Task: estimate the r2SCAN+rVV10 result for the band of the Hf-O stretch of OH bonded to Hf (the 3rd highest in wavenumber of 3 such; one mode per cell) at the reacting site after the step O-Hf(C5H5)(OH)2* + H2O → O-Hf(OH)3* + CpH (earlier: HfCp(NMe2)3 binds at O-H and loses NMe2 as HNMe2, then H2O replaces the grafted group's NMe2 with OH, releasing HNMe2 (twice)) on α-cristobalite SiO₂(101) surface with 4.9 single silanol groups per nm² (1.6 nm² surface cell) (remark: such values missed their lab check in r2SCAN+rVV10; the product may have lower forms; less sure, as it couples to atoms that were held).
Answer: ω_harm 574 cm⁻¹

Task: estimate the r2SCAN+rVV10 result for the band of the rock of CH3 bonded to C (mixed with the bend of OH bonded to two Al; 5 modes per cell) at the reacting site after the step Ru(dmbd)(CO)3 → Ru(dmbd)(CO)2* + CO (dmbd = 2,3-dimethylbutadiene) on (0001)-oriented α-Al₂O₃ with a hydroxylated surface (15.3 bridging OH sites/nm²) (1.4 nm² surface cell) (remark: such values missed their lab check in r2SCAN+rVV10; the product may have lower forms).
Answer: intensity-weighted mean harmonic frequency 1014 cm⁻¹ and harmonic frequency ω of the deuterated analog (D for H) 794 cm⁻¹

Q: What does DFT-PBEsol give for a F interstitial defect next to a substitutional B atom in Ge-I (at the measured lattice, charge 0, Cs symmetry, local vibrational mode: the 3rd highest of 4)?
A: The harmonic frequency calculated in the 64-atom host supercell with one k-point is 545 cm⁻¹.

Task: estimate the DFT-PBEsol result for the band of the symmetric N-H stretch of weakly hydrogen-bonded NH2 bonded to Si (one mode per cell) at the reacting site before the step N-H* + SiMe3(NMe2) → N-SiMe3* + HNMe2 on a-Si₃N₄ with 4.3 NH₂ sites/nm² and 4.3 NH sites/nm² (1.2 nm² surface cell) (remark: such values missed their lab check in r2SCAN+rVV10; one small patch, and a learned potential made the glass).
Answer: ω_harm 3313 cm⁻¹

Task: estimate the DFT-r2SCAN result for C on Si's site next to Mg on Si's site in 4H-SiC in P63mc (4H polytype, charge -2, C1 symmetry, local vibrational mode: the 4th highest of 4, mostly of atoms other than the defect's C, in a phonon gap) (remark: its lab check passed, but had no case like this).
Answer: harmonic vibrational wavenumber 652 cm⁻¹ and harmonic frequency with ¹³C substituted for ¹²C at the defect C atom 651 cm⁻¹

Task: estimate the r2SCAN+rVV10 result for a gain peak (mostly the bend of CH bonded to two C and Ru; the lower in wavenumber of 2 such) in the infrared difference spectrum (after less before, reacting groups only, field normal to the surface, 20 cm-1 line width) of the step Ru(EtCp)2 → C14H17Ru* + H* (Ru(EtCp)2 dissociates at a C-H bond of an ethyl's CH3) on (2×2)-O/Ir(111), 0.25 ML in fcc hollow sites (1.0 nm² surface cell) (remark: such values missed their lab check in r2SCAN+rVV10; the product may have lower forms).
Answer: ω_harm 1033 cm⁻¹

Task: estimate the r2SCAN+rVV10 result for the band of the symmetric Ru-N stretch of NH2 bonded to two Ru (2 modes per cell) at the reacting site after the step N2H4 → NH2* + NH2* (N2H4 dissociates at its N-N bond) on adsorbate-free Ru(0001) (1.0 nm² surface cell) (remark: such values missed their lab check in r2SCAN+rVV10; the product may have lower forms).
Answer: intensity-weighted mean harmonic frequency 509 cm⁻¹ and harmonic frequency ω of the deuterated analog (D for H) 481 cm⁻¹

Q: What does rev-vdW-DF2 give for the band of the bend of CH bonded to two C and two Mo (mixed with the C-C stretch of CH bonded to two C and two Mo; C-C stretch of CH bonded to two C and Mo; the 2nd highest in wavenumber of 7 such; one mode per cell) at the reacting site before the step C5H5* → C5H4* + H* (earlier: Cp is adsorbed alone) on adsorbate-free Mo(110) (1.1 nm² surface cell) (remark: such values missed their lab check in r2SCAN+rVV10)?
A: The ω_harm is 1255 cm⁻¹.